Computed values

| compound | space group | functional | result |
|---|---|---|---|
| K3FrCl4 | #65 | HSE06 | theoretical bandgap 5.9 eV |
| SrSbBiO6 | #149 | r2SCAN | lowest optical-branch frequency at the BZ center (negative for an imaginary mode) 109.5 cm^-1; average high-frequency dielectric constant 3.666; long-wavelength index of refraction (isotropic average) 1.915; signed birefringence (n_ε − n_ω) -0.263 |